Simulation summary

Crystal, Symmetry, Method, Result
Zr3Cu8, Pnma, DFT (r2SCAN), mean Bader basin volume (Zr) 14.3 Å³; mean Bader basin volume (Cu) 14.3 Å³
Mo2Ga2C, P63/mmc, DFT (r2SCAN), mean Bader basin volume (Mo) 14.0 Å³; mean Bader basin volume (Ga) 17.6 Å³; mean Bader basin volume (C) 9.1 Å³
AgTaWO6, R3, DFT (r2SCAN), mean Bader basin volume (Ag) 16.1 Å³; mean Bader basin volume (Ta) 9.1 Å³; mean Bader basin volume (W) 8.6 Å³; mean Bader basin volume (O) 13.4 Å³
Y2Zn5In, Cmcm, DFT (r2SCAN), mean Bader basin volume (Y) 16.9 Å³; mean Bader basin volume (Zn) 18.4 Å³; mean Bader basin volume (In) 30.4 Å³
Ra2ScWO6, R-3m, r²SCAN+U, mean Bader basin volume (Ra) 23.7 Å³; mean Bader basin volume (Sc) 8.6 Å³; mean Bader basin volume (W) 9.6 Å³; mean Bader basin volume (O) 12.9 Å³
Ba2Pd4PtSb3, P-4m2, DFT (r2SCAN), mean Bader basin volume (Ba) 25.3 Å³; mean Bader basin volume (Pd) 21.4 Å³; mean Bader basin volume (Pt) 24.0 Å³; mean Bader basin volume (Sb) 25.2 Å³
Sr2Ag7, Cmcm, DFT (r2SCAN), mean Bader basin volume (Sr) 19.2 Å³; mean Bader basin volume (Ag) 22.6 Å³
Li3AgPu2S6, C2/m, DFT (r2SCAN), mean Bader basin volume (Li) 3.9 Å³; mean Bader basin volume (Ag) 19.0 Å³; mean Bader basin volume (Pu) 18.3 Å³; mean Bader basin volume (S) 28.9 Å³